Simulation summary

We ran r2SCAN+rVV10 on MoSeS (space group P63mc) and found that its energy cost of exfoliation per unit area (ΔE_exf) is 24.2 meV/Å², its E_exf is 73 meV/atom, its vacuum level shift ΔE_vac across the layer is 0.74 eV and its layer thickness d (between outermost atomic centres) is 3.21 Å.